Computed values

We ran harmonic transition-state theory on rev-vdW-DF2 on the reaction NiCl2* → NiCl* + Cl* on Ni-terminated δ-Ni2Si(100) (axes b < a < c) precovered with 5.7 Cl per nm² (1.05 nm² cell) (remark: this method missed its lab check on clean surfaces' barriers; an adsorbed state may be short-lived; it may split as it lands; the saddle has no imaginary mode on a rigid slab) and found that its log10 k_fwd (s⁻¹) at 200 °C is 4.8, its log10 k_fwd (s⁻¹) at 300 °C is 6.2 and its log10 k_fwd (s⁻¹) at 400 °C is 7.1.

We ran harmonic transition-state theory on r2SCAN+rVV10//rev-vdW-DF2 on the reaction Ti(cyclo[CCHCHCHCH])(CH3)2(Cp)* → Ti(CH3)2(Cp)* + cyclo[CCHCHCHCH]* on Si-terminated TiSi(210) (axes b < c < a) (remark: the same calculation in rev-vdW-DF2 missed its lab check on barriers; an adsorbate's ring lies on the surface, and has nearly left its metal) and found that its log10 k_fwd (s⁻¹) at 200 °C is 1.3, its log10 k_fwd (s⁻¹) at 300 °C is 3.2 and its log10 k_fwd (s⁻¹) at 400 °C is 4.5.

We ran harmonic transition-state theory on RPBE//rev-vdW-DF2 on H2* → 2 H* on Me-amd-precovered Ru(0001) (3.1 Me-amd nm⁻²) (1.59 nm² cell, Me-amd: N,N'-dimethylacetamidinate) (remark: an adsorbed state may be short-lived; no saddle was found on the path) and found that its log10 k_fwd (s⁻¹) at 200 °C is 13.0, its log10 k_fwd (s⁻¹) at 300 °C is 13.1 and its log10 k_fwd (s⁻¹) at 400 °C is 13.1.

When the reaction cyclo[CH2CH2CH2CH2CH]* → cyclo[CH2CH2CH2CHCH]* + H* on Al/Cu-terminated η2-CuAl(001) (axes b < c < a) is calculated with harmonic transition-state theory on RPBE//rev-vdW-DF2, the log10 k_fwd (s⁻¹) at 200 °C is 2.1, the log10 k_fwd (s⁻¹) at 300 °C is 4.0, the log10 k_fwd (s⁻¹) at 400 °C is 5.4 and the base-10 logarithm of the per-site reverse rate constant in s⁻¹ at 300 °C and unit coverages is 5.8.

We ran harmonic transition-state theory on r2SCAN+rVV10//rev-vdW-DF2 on *(CH3)3CNH2 → *CH3C(CH2)(CH3)NH2 + *H on Mo(110) predosed with fluorine to 10.7 atoms nm⁻² (1.12 nm² cell) (remark: the same calculation in rev-vdW-DF2 missed its lab check on clean surfaces' barriers; the layer rearranges into a higher form than its reference, and a lower one may exist; the layer has a lower arrangement that the search missed; may be too fast, as any rise to the separated fragments isn't counted) and found that its log10 k_fwd (s⁻¹) at 200 °C is 5.3, its log10 k_fwd (s⁻¹) at 300 °C is 6.5 and its log10 k_fwd (s⁻¹) at 400 °C is 7.3.

We ran harmonic transition-state theory on RPBE//rev-vdW-DF2 on the reaction SiH3Cl* → SiH3* + Cl* on Si-terminated MnP-type RhSi(011) (axes b < a < c) precovered with 10.1 F per nm² (1.58 nm² cell) (remark: the surface itself rearranges; the layer rearranges into a lower form than its reference; an adsorbed state may be short-lived; the layer has a lower arrangement that the search missed; the barrier may be too high, as the path starts above the reactants' lowest state; counts from the reactant's rearranged layer; the top may be too high, as its layer is in a higher form than the reactant's; may include a further rebuilding of the surface; a lower path, on which other bonds change too, may exist; DFT didn't follow the whole path; the reactant is unbound in this method, so this means little) and found that its log10 k_fwd (s⁻¹) at 200 °C is -27.9, its log10 k_fwd (s⁻¹) at 300 °C is -20.9 and its log10 k_fwd (s⁻¹) at 400 °C is -15.9.

We ran harmonic transition-state theory on RPBE//rev-vdW-DF2 on the reaction Rh(EtCp)(CO)2* → Rh(EtCp)(CO)* + CO* on Rh(111) precovered with 10.2 O per nm² (1.57 nm² cell) (remark: may be too fast, as any rise to the separated fragments isn't counted; the reactant is unbound in this method, so this means little) and found that its log10 k_fwd (s⁻¹) at 200 °C is 10.0, its log10 k_fwd (s⁻¹) at 300 °C is 10.5 and its log10 k_fwd (s⁻¹) at 400 °C is 10.8.

When Al(N(CH3)2)F2* → AlF2* + N(CH3)2* on the Al-terminated D0_23-ZrAl3(110) surface is calculated with harmonic transition-state theory on rev-vdW-DF2 (remark: this method missed its lab check on barriers), the log10 k_fwd (s⁻¹) at 200 °C is 4.7, the log10 k_fwd (s⁻¹) at 300 °C is 6.2, the log10 k_fwd (s⁻¹) at 400 °C is 7.3, the base-10 logarithm of the per-site reverse rate constant in s⁻¹ at 300 °C and unit coverages is 6.4 and the log10 of the probability of reaction per surface impingement from the gas at 300 °C is 0.0.

We ran harmonic transition-state theory on optB88-vdW//rev-vdW-DF2 on the dissociation of adsorbed SiBr2CH3 into adsorbed CH3 and SiBr2 on Si-terminated ZrSi2(021) (lattice parameters c < a < b) (remark: the same calculation in rev-vdW-DF2 missed its lab check on barriers) and found that its log10 k_fwd (s⁻¹) at 200 °C is -4.0, its log10 k_fwd (s⁻¹) at 300 °C is -1.1, its log10 k_fwd (s⁻¹) at 400 °C is 0.9 and its base-10 logarithm of the per-site reverse rate constant in s⁻¹ at 300 °C and unit coverages is -2.9.

When the decomposition of SiH2I2* to SiH2I* + I* over Ni/Si-terminated NiSi(111) in the presence of preadsorbed atomic chlorine (6.9 atoms/nm²) (1.16 nm² cell) is calculated with harmonic transition-state theory on rev-vdW-DF2 (remark: this method missed its lab check on clean surfaces' barriers; it may split as it lands; the barrier may be too low, as DFT didn't follow the whole path), the log10 k_fwd (s⁻¹) at 200 °C is -0.8, the log10 k_fwd (s⁻¹) at 300 °C is 1.5 and the log10 k_fwd (s⁻¹) at 400 °C is 3.2.

We ran harmonic transition-state theory on r2SCAN+rVV10//rev-vdW-DF2 on the reaction Ir(hfac)(CO)2* → Ir(CF3C(O)CC(CF3)O)(CO)2* + H* on Ir(111) precovered with 6.2 CH3 per nm² (1.61 nm² cell, hfac: hexafluoroacetylacetonate) (remark: the same calculation in rev-vdW-DF2 missed its lab check on clean surfaces' barriers; the barrier may be too high, as the path starts above the reactants' lowest state; may be too fast, as any rise to the separated fragments isn't counted) and found that its log10 k_fwd (s⁻¹) at 200 °C is -6.8, its log10 k_fwd (s⁻¹) at 300 °C is -3.5, its log10 k_fwd (s⁻¹) at 400 °C is -1.2 and its log₁₀ of the reaction probability per gas-surface collision at 300 °C, without blocking by the layer is -2.0.

We ran harmonic transition-state theory on RPBE//rev-vdW-DF2 on the reaction Al(N(CH3)2)3F* → Al(N(CH3)2)2F* + N(CH3)2* on Al/Ru-terminated RuAl(110) and found that its log10 k_fwd (s⁻¹) at 200 °C is 10.4, its log10 k_fwd (s⁻¹) at 300 °C is 10.8, its log10 k_fwd (s⁻¹) at 400 °C is 11.0 and its base-10 logarithm of the per-site reverse rate constant in s⁻¹ at 300 °C and unit coverages is 3.5.